{"formula": "rutile (TiO2)", "case": "substitutional Rh impurity at the Ti site, charge 0, spin 1/2, about C2h symmetry, nucleus: Ti with 6 O at 1.92 to 1.99 Å, 3.58 Å from the atom with the most spin, mean of 4 alike", "xc": "PBEsol on HSE06 geometries", "net unpaired spin inside the atomic Voronoi polyhedron [electrons]": 0.005}
{"formula": "α-Al2O3", "case": "substitutional Tc impurity at the Al site, charge +3, spin 1/2, about C1 symmetry, nucleus: Tc with 6 O at 1.76 to 1.97 Å, part of the defect and with the most spin", "xc": "r2SCAN on HSE06 geometries", "net unpaired spin inside the atomic Voronoi polyhedron [electrons]": 0.760}
{"formula": "zinc-blende Si0.5Ge0.5", "case": "substitutional Fe impurity at the Si site, an ordered alloy, charge 0, spin 2, about C3v symmetry, nucleus: Si with 4 Ge at 2.38 to 2.41 Å, 3.96 Å from the atom with the most spin, mean of 6 alike", "xc": "HSE06", "net unpaired spin inside the atomic Voronoi polyhedron [electrons]": 0.026, "s-projected spin magnetization within the atom's PAW sphere [electrons]": 0.002, "p-orbital spin population in the atom's PAW sphere [electrons]": 0.008, "d-orbital spin population in the atom's PAW sphere [electrons]": 0.001}
{"formula": "cubic Y2O3", "sg": "Ia-3", "case": "F on O's site next to Zr on Y's site, charge +1, spin 1/2, on the Y site with 6 O at a mean 2.28 Å, about C1 symmetry, nucleus: Y with 6 O at 2.24 to 2.33 Å, 3.62 Å from the atom with the most spin", "xc": "PBEsol on HSE06 geometries", "net unpaired spin inside the atomic Voronoi polyhedron [electrons]": 0.070}
{"formula": "monoclinic HfO2", "sg": "P21/c", "case": "substitutional S impurity at the O site adjacent to a substitutional Ti impurity at the Hf site, charge -1, spin 1/2, on the O site with 3 Hf at a mean 2.08 Å, about C1 symmetry, nucleus: O with 1 Ti at 2.02 Å and 3 Hf at 2.10 to 2.20 Å, 2.02 Å from the atom with the most spin", "xc": "r2SCAN on HSE06 geometries", "net unpaired spin inside the atomic Voronoi polyhedron [electrons]": 0.024}
{"formula": "ordered Hf0.5Zr0.5O2", "sg": "Pc", "case": "substitutional W impurity at the Hf site adjacent to a substitutional Y impurity at the Hf site, polar orthorhombic phase, Hf and Zr in alternate (001) planes, charge -1, spin 1, about C1 symmetry, nucleus: Hf with 7 O at 2.05 to 2.25 Å, 3.53 Å from the atom with the most spin", "xc": "DD-PBE0 on HSE06 geometries", "net unpaired spin inside the atomic Voronoi polyhedron [electrons]": 0.002}
{"formula": "Si", "case": "N on a lattice site adjacent to S on a lattice site, charge 0, spin 1/2, about C3v symmetry, nucleus: Si with 4 Si at 2.35 to 2.36 Å, 3.84 Å from the atom with the most spin, mean of 3 alike", "xc": "PBEsol on HSE06 geometries", "remark": "the cell is far too small for this state; sensitive to the k-mesh", "net unpaired spin inside the atomic Voronoi polyhedron [electrons]": 0.007}
{"formula": "C", "sg": "Fd-3m", "case": "Hg on a lattice site, charge +1, spin 3/2, about Td symmetry, nucleus: C with 3 C at 1.49 Å and 1 Hg at 1.94 Å, with the most spin, mean of 4 alike", "xc": "r2SCAN on HSE06 geometries", "net unpaired spin inside the atomic Voronoi polyhedron [electrons]": 0.415}
{"formula": "A-type La2O3", "case": "substitutional F impurity at the O site adjacent to a La-site vacancy, charge -3, spin 1/2, on the O site with 4 La at a mean 2.39 Å, about Cs symmetry, nucleus: F with 3 La at 2.48 to 2.49 Å, part of the defect, 2.48 Å from the atom with the most spin", "xc": "HSE06", "net unpaired spin inside the atomic Voronoi polyhedron [electrons]": 0.065, "p-orbital spin population in the atom's PAW sphere [electrons]": 0.010}
{"formula": "cubic In2O3", "case": "substitutional Hf impurity at the In site adjacent to an In-site vacancy, charge -1, spin 1/2, on the In site with 6 O at a mean 2.18 Å and the In site with 6 O at a mean 2.19 Å, about C1 symmetry, nucleus: In with 6 O at 2.10 to 2.27 Å, 2.22 Å from the atom with the most spin", "xc": "PBEsol on HSE06 geometries", "remark": "this charge is never the stable one", "net unpaired spin inside the atomic Voronoi polyhedron [electrons]": -0.006}
{"formula": "monoclinic ZrO2", "case": "substitutional La impurity at the Zr site adjacent to an interstitial H atom, charge -1, spin 1/2, about C1 symmetry, nucleus: La with 7 O at 2.26 to 2.46 Å, part of the defect, 3.61 Å from the atom with the most spin", "xc": "r2SCAN on HSE06 geometries", "remark": "this charge is never the stable one", "net unpaired spin inside the atomic Voronoi polyhedron [electrons]": 0.006}
{"formula": "Ge", "case": "S-vacancy complex, at the measured lattice, charge +1, spin 1/2, about Cs symmetry, nucleus: Ge with 3 Ge at 2.47 to 2.54 Å, 3.52 Å from the atom with the most spin, mean of 2 alike", "xc": "r2SCAN on HSE06 geometries", "remark": "probably depends on the cell's size; sensitive to the k-mesh", "net unpaired spin inside the atomic Voronoi polyhedron [electrons]": 0.045}
{"formula": "HfSiO4", "sg": "I41/amd", "case": "Si on the Hf site adjacent to Si on the Hf site, charge +1, spin 1/2, about C1 symmetry, nucleus: Hf with 8 O at 2.07 to 2.30 Å, 4.23 Å from the atom with the most spin", "xc": "PBEsol on HSE06 geometries", "net unpaired spin inside the atomic Voronoi polyhedron [electrons]": 0.000}
{"formula": "4H-SiC", "sg": "P63mc", "case": "Cl on C's site next to N on C's site, 4H polytype, charge -1, spin 1/2, on the hexagonal site of C and the hexagonal site of C, about C1 symmetry, nucleus: Si with 4 C at 1.88 to 1.90 Å, 2.68 Å from the atom with the most spin", "xc": "HSE06", "net unpaired spin inside the atomic Voronoi polyhedron [electrons]": 0.062, "s-projected spin magnetization within the atom's PAW sphere [electrons]": 0.002, "p-orbital spin population in the atom's PAW sphere [electrons]": 0.003, "d-orbital spin population in the atom's PAW sphere [electrons]": 0.015}
{"formula": "InP", "case": "substitutional O impurity at the P site adjacent to a substitutional O impurity at the P site, charge +1, spin 1/2, about Cs symmetry, nucleus: P with 4 In at 2.55 to 2.58 Å, 6.14 Å from the atom with the most spin", "xc": "r2SCAN on HSE06 geometries", "remark": "this charge is never the stable one", "net unpaired spin inside the atomic Voronoi polyhedron [electrons]": 0.010}
{"formula": "GaAs", "case": "interstitial Ir atom, charge +2, spin 1/2, about Cs symmetry, nucleus: Ga with 4 As at 2.46 to 2.47 Å, 4.14 Å from the atom with the most spin", "xc": "PBEsol on HSE06 geometries", "net unpaired spin inside the atomic Voronoi polyhedron [electrons]": 0.021}
{"formula": "AlN", "case": "substitutional Li impurity at the Al site adjacent to a substitutional Y impurity at the Al site, charge -1, spin 1/2, about Cs symmetry, nucleus: Y with 5 N at 2.15 to 2.70 Å, part of the defect, 2.16 Å from the atom with the most spin", "xc": "DD-PBE0 on HSE06 geometries", "net unpaired spin inside the atomic Voronoi polyhedron [electrons]": 0.021}
{"formula": "ZnO", "case": "substitutional Ag impurity at the Zn site adjacent to a substitutional Mg impurity at the Zn site, charge 0, spin 1/2, about C1 symmetry, nucleus: Ag with 4 O at 2.08 to 2.29 Å, part of the defect and with the most spin", "xc": "HSE06", "net unpaired spin inside the atomic Voronoi polyhedron [electrons]": 0.449, "s-projected spin magnetization within the atom's PAW sphere [electrons]": -0.001, "p-orbital spin population in the atom's PAW sphere [electrons]": 0.003, "d-orbital spin population in the atom's PAW sphere [electrons]": 0.432}
{"formula": "rutile GeO2", "case": "substitutional Cd impurity at the Ge site, charge -1, spin 1/2, about D2h symmetry, nucleus: Ge with 6 O at 1.87 to 1.91 Å, 5.76 Å from the atom with the most spin, mean of 2 alike", "xc": "HSE06", "net unpaired spin inside the atomic Voronoi polyhedron [electrons]": 0.000}
{"formula": "beta-Si3N4", "case": "substitutional C impurity at the N site adjacent to a substitutional Mg impurity at the Si site, charge 0, spin 1/2, on the N site with 3 Si at a mean 1.73 Å, about C1 symmetry, nucleus: Si with 3 N at 1.71 to 1.73 Å and 1 C at 1.91 Å, 1.91 Å from the atom with the most spin, the higher in isotropic coupling's size of 2 such", "xc": "PBEsol on HSE06 geometries", "net unpaired spin inside the atomic Voronoi polyhedron [electrons]": 0.005}
{"formula": "sinoite (Si2N2O)", "case": "substitutional Co impurity at the Si site, charge 0, spin 5/2, about C1 symmetry, nucleus: N with 2 Si at 1.71 to 1.72 Å and 1 Co at 1.84 Å, 1.84 Å from the atom with the most spin", "xc": "r2SCAN on HSE06 geometries", "net unpaired spin inside the atomic Voronoi polyhedron [electrons]": 0.427}
{"formula": "β-Ga2O3", "sg": "C2/m", "case": "substitutional F impurity at the O site adjacent to a substitutional Zn impurity at the Ga site, charge +1, spin 1/2, on the Ga site with 4 O at a mean 1.84 Å and the O site with 3 Ga at a mean 1.91 Å, about C1 symmetry, nucleus: Zn with 3 O at 1.86 to 1.96 Å and 1 F at 2.02 Å, part of the defect, 1.96 Å from the atom with the most spin", "xc": "r2SCAN on HSE06 geometries", "net unpaired spin inside the atomic Voronoi polyhedron [electrons]": 0.007}
{"formula": "GaP", "case": "substitutional Zn impurity at the Ga site adjacent to a substitutional Zn impurity at the Ga site, charge -1, spin 1/2, about C2v symmetry, nucleus: P with 2 Ga at 2.32 Å and 2 Zn at 2.39 Å, with the most spin", "xc": "PBEsol on HSE06 geometries", "remark": "probably depends on the cell's size", "net unpaired spin inside the atomic Voronoi polyhedron [electrons]": 0.139}